Calculated properties

| compound | symmetry | system | method | remark | result |
|---|---|---|---|---|---|
| InP(110) at zero adsorbate coverage | - | etch step *In + *PH2 + HBr(g) → *In-Br + PH3(g) (HBr turning PH2 into PH3; once the site has reacted with 2 HBr), periodic surface cell, 1.47 nm² in area | transition-state theory on RPBE//r²SCAN+rVV10 | not checked against measurements; a lower path may exist; the reference surface relaxed to a lower form | lg(r/s⁻¹) per free surface site at 250 °C, starting from the gas at a pressure of 1 Torr -0.6; lg(r/s⁻¹) per free surface site at 600 °C, starting from the gas at a pressure of 1 Torr 1.0 |
| Br in place of one Si atom 5.0 Å below the Si/Ti-terminated TiSi(210) surface | - | axes b < c < a | r²SCAN+rVV10 on rescaled rev-vdW-DF2 geometries | the same calculation in rev-vdW-DF2 missed its lab check on pure metals | Br_Si defect formation energy with chemical potentials fixed by gas-phase HBr minus ½ H₂ for Br and the elemental solid for Si 3.27 eV |
| wurtzite GaN | P63mc | Cd on Ga's site next to Mg on Ga's site, net spin 2 μB at charge 0 and 1 μB at charge -1 | DD-r²SCAN | from an extrapolated curve; such barriers missed their lab check, and real ones can be far lower | height of the crossing point above the initial-state minimum in the configuration coordinate diagram, hole capture at q = -1 0.08 eV; Marcus-theory energy barrier to hole capture, initial charge -1 0.03 eV |
| zircon (ZrSiO₄) | - | La–N defect pair (LaZr–NO), charge +1, spin 1/2, about C1 symmetry, nucleus: Si with 3 O at 1.59 to 1.60 Å and 1 N at 1.81 Å, 1.81 Å from the atom with the most spin | r²SCAN on HSE06 geometries | a lower, rearranged state exists | integrated spin magnetization in the atom's Voronoi volume 0.003 electrons |
| amorphous InGaZnO4 | - | reaction Zn-O + CH3OH → Zn-OCH3 + H-O of one molecule with one Zn-O bond, at one 2.01 Å bond picked as typical, with the attacked Zn bonded to 4 O, and the leaving O to 2 Zn and 2 In at angles of 107°, 118° and 127° to the bond | r²SCAN+rVV10 | this method missed its lab check on reaction energies; a learned potential made the glass; other bonds change too; the search is unsure in glasses with a metal; the molecule falls apart with no barrier; includes a lasting rearrangement of the glass | energy of reaction from the separated gas molecule and glass, negative when energetically favored 1.77 eV |
| amorphous oxide with a metal composition of In:Ga:Zn = 5:1:3 | - | In atom (bonded to 6 O; 2.97 Å from the defect) at interstitial H (charge +1; as a hydroxyl; nearest metals Zn at 2.4 Å, Ga at 2.4 Å, In at 2.4 Å, In at 2.5 Å and Zn at 2.6 Å) | LAK on r²SCAN geometries | such values missed their lab check, which had only other elements; a learned potential made the glass | C_Q (e²qQ/h) of ¹¹⁵In -155 MHz |
| gas-phase conversion of TaH₃F₂ to TaH₄F via protonolysis by H₂ with release of HF | - | - | CCSD(T)//ωB97X-D3(BJ) | the same calculation in ωB97M-V missed its lab check on transition metals' reaction enthalpies | ΔH_rxn at 298 K 223.7 kJ mol⁻¹ |
| 3.0×10²¹ cm⁻³ Be-doped SiC (polytype 4H, P63mc, Si-site dopant fraction 6.25%) | - | r2SCAN cell dimensions of the dopant-free crystal, periodic neutral dopants, h site 4-fold coordinated by C, local point group 3m, spin-orbit effects excluded | LAK on r²SCAN geometries | not checked against measurements; another form is close in energy, and other methods may prefer it; its carriers are neither clearly free nor bound | doping-induced energy shift of the lowest sublevel of the split minority-spin conduction band minimum 0.151 eV; spectral weight of the lowest component of the split conduction band minimum in the minority-spin channel 67 %; shift due to doping of the second-lowest minority-spin level arising from the splitting of the conduction band minimum (CBM) 0.475 eV; minority-spin spectral weight of the second-lowest level of the split conduction band edge 23 %; ΔE on doping of the third-lowest level into which the CB edge splits, minority spin 0.624 eV; spectral weight of the third-lowest CBM-derived level (minority spin) 8 % |
| CO adsorbed on Si-terminated PtSi(011) (axes b < a < c) precovered with 12.7 Pt per nm² | - | 1.58 nm² cell | r²SCAN+rVV10//rev-vdW-DF2 | the same calculation in rev-vdW-DF2 missed its lab check on clean surfaces; the surface itself rearranges; the layer rearranges into a lower form than its reference; an adsorbed state may be short-lived; the layer has a lower arrangement that the search missed; the layer is metastable | adsorption energy E_ads (negative = bound) -2.08 eV; change in adsorption energy relative to the clean surface (positive = weaker binding) -1.30 eV |
| β-Si3N4(0001) with 6.0 NH2 and 6.0 NH per nm² | - | band of the Si-N stretch of NH2 bonded to Hf and Si (3 modes per cell) at the reacting site before the step N-H* + N-Hf(NH2)3* → (N)2Hf(NH2)2* + NH3 (earlier: HfCl4 binds at N-H and loses Cl as HCl, then NH3 replaces the grafted group's Cl with NH2, releasing HCl (three times)), 1.5 nm² cell | r²SCAN+rVV10 | such values missed their lab check in r2SCAN+rVV10 | lowest harmonic normal-mode frequency within the band 787 1/cm; upper end of the band's harmonic frequency range 793 1/cm |
| surface-fluorinated wurtzite ZnO(10-10), θ(F) = 11.9 nm⁻² | - | ligand transfer F* + AlF(CH3)2 → CH3* + AlF2(CH3), which hands CH3 to a top Zn atom (originally bonded to 4 F and 1 O), periodic surface cell, 1.34 nm² in area | r²SCAN+rVV10 | not checked against measurements; the surface is metastable, as it has a lower form | relative energy of the most stable bound configuration found, referenced to the separated reactants -2.79 eV; reaction energy from the most strongly bound state found to the separated products 2.39 eV |
| Ge(111):H (1 H per topmost Ge) | - | ordered monolayer of the alkene C10H20 (Ge-H* + R-CH=CH2 → Ge-CH2CH2R*, R = octyl), 1-molecule cell, 3.61 molecules/nm² | rev-vdW-DF2 | this kind of calculation missed its lab check; such tilts were far too large | angle between the chain axis and the surface normal 52 degrees |
| amorphous In-Zn-O with In:Zn = 1:5 | - | O atom (bonded to 4 Zn; 3.34 Å from the defect) at an O vacancy (charge 0; the missing O was bonded to 2 In and 2 Zn; nearest metals In at 1.7 Å, Zn at 1.9 Å, Zn at 2.1 Å, In at 2.9 Å and Zn at 3.2 Å) | r²SCAN | not checked against measurements; a learned potential made the glass; it may ionize in a larger cell; with the core hole its sign may differ | initial-state contribution to the O 1s binding energy shift from the average over O atoms in the defect-free film 0.09 eV; initial-state chemical shift of the O 1s XPS binding energy from the same atom's defect-free value -0.01 eV |
| clean W(110) | - | surface W atom (bonded to 10 W, and to Co of the adsorbate; level with the adsorbate-free surface's top heavy atom; one of 3 alike) beside the adsorbed product of the step Co(C5H5)(CO)* → Co(C5H5)* + CO* (earlier: CoCp(CO)2 dissociates at its bond to CO), coverage 0.88 × 10¹⁴ cm⁻² | PBEsol ΔSCF on r²SCAN+rVV10 geometries | its lab check passed, but had no case like this; the product may have lower forms | W 4f7/2 core-level binding energy (CLBE, Fermi-level reference, aligned to one measured peak) 31.20 eV; W 4f7/2 CLS relative to the substrate component -0.19 eV |
| H₂/Al-terminated RuAl(100) with an Cl precoverage of 5.6 nm⁻² | - | slab area 1.07 × 10⁻¹⁴ cm² per cell | rev-vdW-DF2 | this method missed its lab check on clean surfaces; the search may have missed a lower arrangement of the layer | adsorption energy E_ads (negative = bound) -0.19 eV; change in adsorption energy relative to the clean surface (positive = weaker binding) -0.14 eV |
| Al-doped ferroelectric ZrO₂ (Pca21, 12.5% cation substitution, 3.12% of O sites vacant for charge compensation) with dopants filling adjacent (001) cation planes one after another | - | fully relaxed Zr₂₈Al₄O₆₂ supercell | LDA | not checked against measurements; the polar phase is strongly distorted | computed band gap Eg (counting any defect levels) 3.7 eV |
| non-crystalline SiOₓ of composition x = 1.5 (Si₄₄O₆₆ cell) | - | reaction Si-O + NH3 → Si-NH2 + H-O of one molecule with one Si-O bond, one typical 1.62 Å bond, attacked Si coordination: 3 O + 1 Si, leaving O coordination: 2 Si, angle at leaving O: 150° | rev-vdW-DF2 on r²SCAN+rVV10 geometries | barely checked against measurements; the glass is a bond-switching model; probably about 0.2 eV too low, to judge by coupled cluster on molecules | saddle-point energy (isolated molecule + pristine glass taken as zero) 1.69 eV; transition-state energy above the molecule's lowest state beside the bond 2.14 eV |
| stibnite antimony trisulfide | Pnma | Ta in an interstitial position (Taᵢ) | r²SCAN+rVV10 with HSE06 band edges | a lower state may be missing; spin-orbit coupling matters here, and is left out; less sure for a partly filled d or f shell | charge-state transition level (3+/+) referenced to the VBM 1.10 eV; charge-state transition level (3+/+) under the CBM 0.73 eV; charge-state transition level (+/-) referenced to the VBM 1.31 eV; charge-state transition level (+/-) under the CBM 0.52 eV; charge-state transition level (-/3-) referenced to the VBM 1.47 eV; charge-state transition level (-/3-) under the CBM 0.35 eV |
| amorphous Al₂O₃ with an amorphous ZrO₂ overlayer | - | O atom (bonded to 3 Zr at 2.06 to 2.29 Å; 3.2 Å from the defect's centre; 5.8 Å into the amorphous ZrO2 from the other interface) at an O vacancy (charge +1; spin moment 1 μB; 5.7 Å into the amorphous ZrO2 from the interface) in a stack | HSE06 ΔSCF | atoms' shifts narrowly missed their lab check; one small model of the interface; the mean of any spin-split line | ΔBE(O 1s) vs. the interior mean of defect-free amorphous ZrO₂ -0.02 eV |
| GaP(110) (clean surface) | - | reaction As (adatom) + P (top layer) → As (top layer) + P (adatom) (incorporation of an adatom), simulation box cross-sectional area: 1.25 nm2 | HSE06-D3(BJ)//r²SCAN+rVV10 | its k-points omit Γ, so the gap may be too wide | computed gap of the thin slab with its surface states (with As as an adatom) 1.44 eV; highest occupied level of the slab (with As as an adatom, relative to vacuum) -5.83 eV; lowest unoccupied level of the slab (with As as an adatom, relative to vacuum) -4.38 eV; computed gap of the thin slab with its surface states (with As in the top layer, and the P atom that it displaced as an adatom nearby) 1.43 eV; highest occupied level of the slab (with As in the top layer, and the P atom that it displaced as an adatom nearby, relative to vacuum) -5.90 eV; lowest unoccupied level of the slab (with As in the top layer, and the P atom that it displaced as an adatom nearby, relative to vacuum) -4.47 eV |
| gas-phase dissociative ionization e⁻ + GeCl3(SMe) → GeCl3 + SMe⁺ (rearranged) + 2 e⁻ | - | - | ωB97M-V//ωB97X-D3(BJ) | not checked against measurements | 0 K thermochemical limit for the reaction 10.88 eV |
| WS₂ (2H polytype, P63/mmc) containing 5.7×10²⁰ V atoms per cm³ on 3.12% of its W lattice sites | - | layered bulk, neutral dopants in a periodic supercell, undoped r2SCAN+rVV10 lattice parameters, without SOC | LAK on r²SCAN+rVV10 geometries | not checked against measurements | penetration of the Fermi level into the valence band of the impurity-free host with as many holes in a uniform negative background 0.368 eV |
| amorphous oxide with a metal composition of In:Ga:Zn = 1:1:4 | - | O atom (neighbours Zn at 1.97 Å (which has 4 O), Zn at 2.00 Å (4 O), Zn at 2.05 Å (4 O), Zn at 2.16 Å (3 O); 2.59 Å from the defect) at an O vacancy with one H 2.1 Å away (charge -1; as H on metal; the missing O was bonded to 1 Ga and 2 Zn; the metals nearest to the vacant site are Ga at 1.5 Å, Zn at 1.6 Å, Zn at 1.9 Å, Ga at 3.3 Å and Zn at 3.4 Å) | HSE06 on r²SCAN geometries | such values missed their lab check; a learned potential made the glass; it may ionize in a larger cell; metals trap two of the electrons, and in HSE06 such forms are almost never as stable as charge +1 | oxygen-17 quadrupolar coupling C_Q 3.38 MHz; quadrupole asymmetry parameter η 0.80 |
| GaAs (F-43m) with Mn on 3.12% of the Ga sites (6.9×10²⁰ cm⁻³) | - | periodic array of neutral dopants, at the undoped r2SCAN lattice, site symmetry -43m, no spin-orbit coupling | r²SCAN | not checked against measurements | penetration of the Fermi level into the valence band of the impurity-free host with as many holes in a uniform negative background 0.224 eV |
| intermediate in the aqueous cleavage of the Si-O bond of Si(CH3)(OH)2-OSiH3 (a cluster model of a low-k organosilicate) by acid hydrolysis with H3O⁺ | - | 2 further explicit waters, etchant at 1 mol/L, associative path; at this point: adduct | B3LYP-D4/C-PCM | - | Si–O distance to the leaving group 1.917 Å |
| gas-phase protolysis Ni(CH2CHCH2)Cp + PH3 → Ni(PH2)Cp + CH3CHCH2 | - | - | r²SCAN-D4//ωB97X-D3(BJ) | the same calculation in ωB97M-V missed its lab check on activation energies; the saddle lies below the separated products | enthalpy of activation at 298 K (singlet pathway, from separated reactants) 43.6 kJ mol⁻¹ |
| wurtzite aluminum nitride | P6₃mc | Ir-on-Al substitution (IrAl), total spin moment of 3 μB in the -1 charge state and 2 μB in the -2 charge state | HISS | such values missed their lab check | photoluminescence linewidth at 0 K for recombination of a valence-band hole with the defect in charge state -2 0.45 eV |
| 4H polytype SiC(11-20), adsorbed Cl coverage 18.6 nm⁻² on the initially clean surface | - | removal of one surface atom as SiCl3(g), periodic surface cell, 1.07 nm² in area | r²SCAN+rVV10 | not checked against measurements; a rebuilt layer, which a real surface needn't reach; an upper bound | energy required for removal at the least strongly held site found, any ligands being taken from the surface 0.74 eV |
| SiH₃N(CH₃)₂(ads) on TiSi₂(111) (C54 phase, Si-terminated, precovered with N(CH₃)₂ at 3.7 × 10¹⁴ cm⁻²) | - | slab area 1.36 × 10⁻¹⁴ cm² per cell | optB88-vdW//rev-vdW-DF2 | the same calculation in rev-vdW-DF2 missed its lab check on clean surfaces; an adsorbed state may be short-lived; it may split as it lands | adsorption energy E_ads (negative = bound) -0.55 eV |
| amorphous In-Ga oxide (In:Ga = 1:5) | - | O atom (bonded to 2 In and 1 Ga; 2.81 Å from the defect) at an O vacancy holding one H (charge -1; as H on metal; the missing O was bonded to 3 Ga; nearest metals Ga at 2.0 Å, Ga at 2.2 Å, Ga at 2.2 Å, Ga at 3.4 Å and In at 3.5 Å) | LAK on r²SCAN geometries | such values missed their lab check; a learned potential made the glass; it may ionize in a larger cell; metals trap two of the electrons, and in HSE06 such forms are almost never as stable as charge +1 | oxygen-17 quadrupolar coupling C_Q 4.96 MHz |
| SiO2 on Si(001) (model 3) | - | Si dangling bond (backed by three Si, a centre of the Pb family) near the interface, 0.9 Å into the Si from interface 1, total charge 0, reaction: Si-H + NH3 → Si-NH2 + H2 | RPBE | one path at one site in one model; not checked against measurements | energy of the initial state with respect to a lone neutral passivated site and a free NH₃ molecule 0.68 eV; transition-state energy relative to the isolated neutral passivated site and gas-phase NH₃ 1.88 eV; final-state energy relative to the isolated neutral passivated site and gas-phase NH₃ 0.89 eV |
| product complex (PC) for the ligand exchange MoO(CH₃)₂Cl₂(g) + Al(CH₃)₃(g) → MoO(CH₃)₃Cl(g) + Al(CH₃)₂Cl(g) | - | spin singlet | PBE0-D3(BJ)//ωB97X-D3(BJ) (ωB97X-V for some structures) | not checked against measurements | 298 K enthalpy referenced to the isolated reactants -137.7 kJ mol⁻¹ |